bare RuAl(110), C atom (in C8H24N4Ta; bonded to 3 H and N; one of 8 alike) of reacted Ta(NMe2)5 (split into C8H24N4Ta (on Al and Ru), C2H5N (on Al and Ru) and H (on Ru)), coverage 1.00 per nm² by PBEsol ΔSCF on r²SCAN+rVV10 geometries (remark: its lab check passed, but had no case like this; other products may be lower) -> core-level C 1s binding energy (from the Fermi level, calibrated to one measured line) 285.43 eV
Si0.5Ge0.5(100)-(2×1), with one H on each dimer atom versus amorphous HfO2 with 6.7 OH per nm², initial uptake of tetrakis(dimethylamido)hafnium after the inhibitor (dimethylamino)trimethylsilane (100 Pa; a layer with a one-molecule gap in each cell wherever it stays), precursor at 10 Pa by transition-state theory on optB88-vdW//r²SCAN+rVV10 (no better than guessing on published processes) (remark: r2SCAN+rVV10 missed its lab check on sticking probabilities; first steps on ideal surfaces, not a film's selectivity; one patch of a glass that a learned potential made; this approach missed its lab check on selectivity; uptake on H-terminated SiGe may be too low; uptake on HfO2 is rough) -> log10 of the uptake rate on H-terminated SiGe over that on HfO2 (150 °C) -0.7, log10 of the uptake rate on H-terminated SiGe over that on HfO2 (250 °C) -1.6
Si3Ge (P-4m2) with Ga on 1.04% of the Si sites (3.8×10²⁰ cm⁻³), ordered alloy, periodic array of neutral dopants, site beside 2 Si and 2 Ge, at the undoped r2SCAN lattice, site symmetry mm2, no spin-orbit coupling by TASK on r²SCAN geometries (remark: the same calculation in HSE06 missed its lab check; another form is close in energy, and other methods may prefer it) -> optical effective mass along c (undoped host with as many holes in rigid bands) 0.293 m_e, optical effective mass perpendicular to c (undoped host with as many holes in rigid bands) 0.296 m_e
formation of [Ga(C2H3N3)(OH)(H2O)4]²⁺ from [Ga(H2O)6]³⁺ and C2H2N3⁻ in aqueous solution with release of H2O, ligand, in any protonation state: 1,2,4-triazole by DLPNO-CCSD(T)/CBS//B3LYP-D4 plus ωB97M-V/SMD solvation with no outer waters (remark: the same calculation in ωB97M-V/SMD missed its lab check; the method's mean absolute error on like measurements is 9.5 log units) -> log10 of the binding constant at 25 °C 20.1